DFT results

Task: estimate the r2SCAN meta-GGA result for the (11-20) CdZnTe2 surface (space group P3m1) (d_slab = 6.6 Å).
Answer: surface energy per unit area 0.25 J/m^2

Q: What does DFT (PBEsol) give for AlB2P2As (space group P3m1)?
A: The bulk modulus is 108 GPa.

Task: estimate the SevenNet-0 (machine-learned potential) result for BAlAs2 (space group P3m1).
Answer: cell volume per atom 18.3 A^3/atom

Task: estimate the DFT (PBEsol) result for the (11-20) surface of wurtzite AlN (space group P63mc) (7.8 Å film).
Answer: ionization energy 5.73 eV
As measured, AlN (P63mc) has an ionisation energy of 9.5 eV (air-exposed epitaxial film, unchanged after sputter and anneal, synchrotron ARUPS).